LuCr2Ge2 (I4/mmm) by r²SCAN => formation enthalpy -0.44 eV/atom